Calculated properties

PBE+D3(BJ) gives a nanosheet of MnS2 (#2) (2 layers) a directional harmonic mean hole mass ⟨1/m_h*⟩⁻¹ of 6.769 m₀.
DFT (PBE) gives a nanosheet of alpha-MoTe2 (2 layers) (remark: doubtful) a directional harmonic mean hole mass ⟨1/m_h*⟩⁻¹ of 7.516 m₀.
DFT (r2SCAN) predicts that MgCdF4 (P4/mmm) has a directional harmonic mean hole mass ⟨1/m_h*⟩⁻¹ of 2.042 m₀.
rev-vdW-DF2 gives InOBr (#59) (remark: doubtful) a directional harmonic mean hole mass ⟨1/m_h*⟩⁻¹ of 1.957 m₀.
DFT (PBE) predicts that ordered Mg0.375Cd0.125Zn0.5Se (#156) has a directional harmonic mean hole mass ⟨1/m_h*⟩⁻¹ of 0.330 m₀ and a mixing energy relative to CdZnSe2 and MgZnSe2 in the P3m1 structure of 0.002 meV/atom.
DFT (PBEsol) predicts that ordered Ga0.8Al0.2As0.2P0.6Sb0.2 (#8) has a directional harmonic mean hole mass ⟨1/m_h*⟩⁻¹ of 0.288 m₀ and a mixing energy relative to Ga4AlAs4Sb and Ga4AlP4Sb in the Cm structure of 0.378 meV/atom.
rev-vdW-DF2 predicts that a nanosheet of tungstenite (WS2) (#194) (2 layers) has a directional harmonic mean hole mass ⟨1/m_h*⟩⁻¹ of 1.016 m₀.
PBE+U gives Ba2SrHfTi2O9 (#65) (remark: doubtful) a directional harmonic mean hole mass ⟨1/m_h*⟩⁻¹ of 1.256 m₀.
DFT (r2SCAN) predicts that Ba4HfZrPb2O12 (I4/mmm) (remark: doubtful) has a directional harmonic mean hole mass ⟨1/m_h*⟩⁻¹ of 0.672 m₀.
PW91 predicts that ordered Cd0.5Mg0.5Se0.375Te0.625 (#6) has a directional harmonic mean hole mass ⟨1/m_h*⟩⁻¹ of 0.340 m₀.
DFT (PBE) gives ordered HfSi0.5Ge0.5O4 (#71) a directional harmonic mean hole mass ⟨1/m_h*⟩⁻¹ of 1.683 m₀.
DFT (PBEsol) predicts that InGaS3 (Cc) (remark: doubtful) has a directional harmonic mean hole mass ⟨1/m_h*⟩⁻¹ of 0.642 m₀.